DFT results

1. MoW3S6Se2 in Imm2, Te dopant on a Se site (Te_{Se}), on 1 of 4 sublattice sites: r2SCAN+D3(BJ) unit-cell parameter a 3.213 Å, cell parameter along the b axis 25.57 Å, unit cell dimension c 5.553 Å, mean dopant–neighbour distance over the 3 closest atoms 2.699 Å, per-atom volume change ΔV/V_0 2.018 %
2. InIr4Ti3 in P4/mmm, Ge dopant on an In site (Ge_{In}), on 1 of 4 sublattice sites: PET-OMat-S (machine-learned potential) substitutional energy -0.2 eV
3. Hf2Ta2CN3 in P-3m1, (11-20) surface, 7.7 Å film: PBEsol surface energy 3.1 J/m2
4. Cu2AgCo(11-20) in R3m, slab thickness = 6.5 Å: EAM (force field) surface energy 1.5 J/m2
5. Si5CGe4 in Cm: PET-MAD-S 1.6 (machine-learned potential) θ_D from the mean sound velocity 490.3 K
6. MnTe2 in P-3m1, freestanding sheet, 1 layer thick: LDA magnetic moment 0.8 μ_B/atom
7. Al3Ga4ZnCa2 in P-4m2: vdW-DF3-opt1 electronic DOS in a window of about ±0.4 eV centered on the Fermi energy 0.228 states/eV per atom
8. LuSr11O24 in Amm2: vdW-DF-cx maximum spin magnetic moment on a single atom 0.405 μ_B